Computed values

compound, functional, remark, Al-F distance in the transition state (breaking bond) [Å], magnitude of the transition state's imaginary frequency (rigid slab) [cm-1], net Bader charge on the adsorbate in the transition state [e], zero-point correction to the forward barrier [eV]
AlH2F* → AlH2* + F* on W(110), rev-vdW-DF2, -, 3.17, 75, -0.40, -0.03
AlF3* → AlF2* + F* on Rh(111), rev-vdW-DF2, -, 2.74, 98, -0.02, -0.04
*Al(N(CH3)2)3F → *Al(N(CH3)2)3 + *F on γ-TiAl(110) (Al-terminated), rev-vdW-DF2, -, 2.46, 95, -1.60, -0.08
fluorine abstraction from adsorbed Al(N(CH3)2)3F by the aluminum/rhodium-terminated (110) face of RhAl to leave Al(N(CH3)2)3 and F on the surface, rev-vdW-DF2, -, 1.95, 84, -1.01, -0.10
"loss of one F atom from adsorbed Al(CH3)2F to the surface, forming Al(CH3)2* and F*, on Al-terminated Al3Ti(110)", rev-vdW-DF2, further bonds break past the saddle, 2.95, 67, -1.19, -0.03